First-principles data

Q: What does PBEsol give for the vacancy-mediated Zr self-diffusion jump in tetragonal dizirconium silicide [I4/mcm] (3.17 Å jump with fractional vector 0.18, 0.18, -0.5) (remark: not checked against measurements; not relaxed in its magnetic state)?
A: The energy barrier is 1.66 eV.

Q: What does RPBE give for the jump of one solute Ta atom into a neighboring Ru vacancy in Ru [P63/mmc] (2.7 Å jump with fractional vector 1, 1, 0) (remark: not checked against measurements)?
A: The energy barrier is 1.50 eV.

Q: What does r²SCAN give for the migration of a substitutional Hf impurity atom into a neighboring V_Mo in cubic molybdenum [Im-3m] (2.73 Å jump with fractional vector 0.5, 0.5, 0.5) (remark: not checked against measurements)?
A: The energy barrier is 1.06 eV.

Q: What does PBEsol give for the vacancy-mediated Al self-diffusion jump in hexagonal Al3Ir [P63/mmc] (2.8 Å jump with fractional vector 0.67, 0.33, -0.17, from the 2b Al site to the 4f Al site) (remark: not checked against measurements; the lattice has imaginary phonons in one or more functionals; the jump passes through an intermediate minimum)?
A: The energy barrier is 0.87 eV and the energy barrier of the reverse jump is 0.01 eV.

Q: What does RPBE give for the vacancy-mediated Al self-diffusion jump in cubic IrAl [Pm-3m] (2.99 Å jump with fractional vector 1, 0, 0) (remark: not checked against measurements)?
A: The energy barrier is 2.16 eV.

Task: estimate the RPBE result for the jump of one solute Rh atom into a neighboring Cu vacancy in Cu [Fm-3m] (2.53 Å jump with fractional vector 0, 0.5, 0.5) (remark: not checked against measurements).
Answer: energy barrier 1.01 eV

Task: estimate the RPBE result for the migration of a substitutional Mn impurity atom into a neighboring V_W in cubic tungsten [Im-3m] (2.74 Å jump with fractional vector 0.5, 0.5, 0.5) (remark: not checked against measurements).
Answer: energy barrier 0.99 eV

Task: estimate the PBEsol result for the migration of a substitutional Ni impurity atom into a neighboring V_Ag in cubic silver [Fm-3m] (2.9 Å jump with fractional vector 0, 0.5, 0.5) (remark: not checked against measurements; not relaxed in its magnetic state).
Answer: energy barrier 0.89 eV

Q: What does r²SCAN give for the migration of a substitutional Cr impurity atom into a neighboring V_Au in cubic gold [Fm-3m] (2.92 Å jump with fractional vector 0, 0.5, 0.5) (remark: not checked against measurements)?
A: The energy barrier is 0.69 eV.

Task: estimate the r²SCAN result for the jump of one host Pt atom into a neighboring Pt vacancy in PtAl2 [Fm-3m] (4.18 Å jump with fractional vector 0, 0.5, 0.5) (remark: not checked against measurements; the jump passes through an intermediate minimum).
Answer: energy barrier 2.90 eV

Q: What does PBEsol give for the vacancy-mediated Hf self-diffusion jump in orthorhombic HfAl [Cmcm] (4.12 Å jump with fractional vector 0, -0.33, 0.5) (remark: not checked against measurements)?
A: The energy barrier is 4.30 eV.

Task: estimate the r²SCAN result for the vacancy-mediated Si self-diffusion jump in orthorhombic yttrium monosilicide [Cmcm] (2.5 Å jump with fractional vector 0, -0.15, -0.5) (remark: not checked against measurements; not relaxed in its magnetic state).
Answer: energy barrier 0.96 eV